Computed values

[LDA] La–Ti co-doped polar o-phase Hf0.5Zr0.5O2 (Pca2_1) with La on 6.25% and Ti on 3.12% of cation sites, compensated by vacancies on 1.56% of O sites, fully relaxed Zr15Hf14La2TiO63 supercell, one special quasi-random structure (remark: not checked against measurements): average high-frequency dielectric constant ε_∞ = 5.37
[r2SCAN+rVV10] HfO2, tetragonal, S.G. P42/nmc, cation sites 6.25% Al and 6.25% Ta, in-plane lattice fixed to the polar phase's (001) plane at +2% biaxial strain, most stable orientation of this phase, one Hf28Al2Ta2O64 special quasirandom structure (remark: not checked against measurements; the tetragonal cell is distorted, and is tetragonal only on average): average high-frequency dielectric constant ε_∞ = 4.60
[r2SCAN] polar orthorhombic (Pca21) Hf0.5Zr0.5O2 with La on 12.5% of the cation sites and compensating vacancies on 3.12% of the O sites, stress-free, one quasi-random Hf14Zr14La4O62 cell (remark: not checked against measurements): average high-frequency dielectric constant ε_∞ = 4.78
[r2SCAN+rVV10] calcium-doped tetragonal ZrO2 (space group P42/nmc) with Ca on 3.12% of its cation sites and compensating vacancies on 1.56% of its O sites, fully relaxed Zr31CaO63 supercell, one special quasi-random structure (remark: not checked against measurements): average high-frequency dielectric constant ε_∞ = 5.04
[r2SCAN] La-Nb co-doped m-Hf0.5Zr0.5O2 (P21/c), 12.5 cat% La and 12.5 cat% Nb, fully relaxed Hf12Zr12La4Nb4O64 supercell, one special quasi-random structure (remark: not checked against measurements): average high-frequency dielectric constant ε_∞ = 4.83
[PBEsol] Gd-Nb co-doped m-ZrO2 (P21/c), 6.25 cat% Gd and 6.25 cat% Nb, fully relaxed Zr28Gd2Nb2O64 supercell, one special quasi-random structure (remark: not checked against measurements): average high-frequency dielectric constant ε_∞ = 5.37
[LDA] tetragonal (P42/nmc) HfO2 with Pr on 12.5% of the cation sites and compensating vacancies on 3.12% of the O sites, stress-free, one quasi-random Hf28Pr4O62 cell (remark: not checked against measurements; the cell is held, and may deform if free): average high-frequency dielectric constant ε_∞ = 5.13
[r2SCAN] Sn-doped monoclinic Hf0.5Zr0.5O2 (P21/c) with 18.8% of cation sites substituted, fully relaxed Hf13Zr13Sn6O64 supercell, one special quasi-random structure (remark: not checked against measurements): average high-frequency dielectric constant ε_∞ = 4.63
[r2SCAN+rVV10] monoclinic (P21/c) ZrO2 with N on 1.56% of the anion sites and F on 1.56% of the anion sites, Zr32O62NF supercell, cell shape and volume relaxed to zero stress (remark: not checked against measurements): average high-frequency dielectric constant ε_∞ = 4.90
[r2SCAN+rVV10] cadmium-doped tetragonal ZrO2 (space group P42/nmc) with Cd on 9.38% of its cation sites and compensating vacancies on 4.69% of its O sites, fully relaxed Zr29Cd3O61 supercell, one special quasi-random structure (remark: not checked against measurements; the tetragonal cell is distorted, and is tetragonal only on average): average high-frequency dielectric constant ε_∞ = 5.01
[LDA] HfO2 with the tetragonal P42/nmc structure, lattice-matched to the polar phase's (111) plane under +1% biaxial strain, in its own preferred orientation by energy (remark: not checked against measurements): average high-frequency dielectric constant ε_∞ = 5.20
[PBEsol] Ga-doped polar orthorhombic Hf0.5Zr0.5O2 (Pca2₁) with Ga on 6.25% of cation sites and charge-compensating vacancies on 1.56% of O sites, fully relaxed Hf15Zr15Ga2O63 supercell, one special quasi-random structure (remark: not checked against measurements): average high-frequency dielectric constant ε_∞ = 5.26
[LDA] monoclinic (P21/c) Hf0.5Zr0.5O2 with Mo on 12.5% of the cation sites and compensating vacancies on 6.25% of the cation sites, stress-free, one quasi-random Zr14Hf12Mo4O64 cell (remark: not checked against measurements): average high-frequency dielectric constant ε_∞ = 5.50
[HSE06] Y–Ge co-doped polar o-phase ZrO2 (Pca2_1) with Y on 6.25% and Ge on 3.12% of cation sites, compensated by vacancies on 1.56% of O sites, fully relaxed Zr29Y2GeO63 supercell, one special quasi-random structure (remark: not checked against measurements): average high-frequency dielectric constant ε_∞ = 4.57
[PBEsol] lutetium-doped tetragonal Hf0.5Zr0.5O2 (space group P42/nmc) with Lu on 12.5% of its cation sites and compensating vacancies on 3.12% of its O sites, fully relaxed Hf14Zr14Lu4O62 supercell, one special quasi-random structure (remark: not checked against measurements; the tetragonal cell is distorted, and is tetragonal only on average): average high-frequency dielectric constant ε_∞ = 5.24
[r2SCAN] Gd–Ti co-doped polar o-phase ZrO2 (Pca2_1) with Gd on 12.5% and Ti on 6.25% of cation sites, compensated by vacancies on 3.12% of O sites, fully relaxed Zr26Gd4Ti2O62 supercell, one special quasi-random structure (remark: not checked against measurements; the polar phase is strongly distorted): average high-frequency dielectric constant ε_∞ = 4.97
[PBEsol] polar orthorhombic (Pca21) ZrO2 with Sc on 12.5% of the cation sites and Ta on 12.5% of the cation sites, stress-free, one quasi-random Zr24Sc4Ta4O64 cell (remark: not checked against measurements): average high-frequency dielectric constant ε_∞ = 5.57
[HSE06] tetragonal (P42/nmc) ZrO2 with Sc on 6.25% of the cation sites, compensating vacancies on 1.56% of the O sites and uncompensated vacancies on 1.56% of the O sites, stress-free, one quasi-random Zr30Sc2O62 cell (remark: not checked against measurements): average high-frequency dielectric constant ε_∞ = 4.85
[r2SCAN] monoclinic (P21/c) HfO2 with Sr on 6.25% of the cation sites and compensating vacancies on 3.12% of the O sites, with the dopants filling adjacent cation planes in turn, normal to the polar phase's b axis, stress-free, Hf30Sr2O62 cell (remark: not checked against measurements): average high-frequency dielectric constant ε_∞ = 4.43
[PBEsol] HfO2, tetragonal, S.G. P42/nmc, cation sites 3.12% Gd and 3.12% Ta, fully relaxed Hf30GdTaO64 supercell, one special quasi-random structure (remark: not checked against measurements; the tetragonal cell is distorted, and is tetragonal only on average; the cell is held, and may deform if free; the atoms moved further after the cell was relaxed, which leaves some stress): average high-frequency dielectric constant ε_∞ = 5.17
[r2SCAN] monoclinic (P21/c) HfO2 with La on 6.25% of the cation sites, Sc on 6.25% of the cation sites and compensating vacancies on 3.12% of the O sites, stress-free, one quasi-random Hf28La2Sc2O62 cell (remark: not checked against measurements): average high-frequency dielectric constant ε_∞ = 4.49
[LDA] tetragonal (P42/nmc) ZrO2 doped with 3.12 at.% Te (cation basis), fully relaxed Zr31TeO64 supercell, one special quasi-random structure (remark: not checked against measurements): average high-frequency dielectric constant ε_∞ = 5.74
[PBEsol] tetragonal (P42/nmc) ZrO2 with Gd on 6.25% of the cation sites and compensating vacancies on 1.56% of the O sites, clamped to the polar phase's (001) plane at -2% biaxial strain, in its own lowest orientation, one quasi-random Zr30Gd2O63 cell (remark: not checked against measurements): average high-frequency dielectric constant ε_∞ = 5.53
[r2SCAN] Cd-doped polar orthorhombic HfO2 (Pca2₁) with Cd on 9.38% of cation sites and charge-compensating vacancies on 4.69% of O sites, fully relaxed Hf29Cd3O61 supercell, one special quasi-random structure (remark: not checked against measurements): average high-frequency dielectric constant ε_∞ = 4.63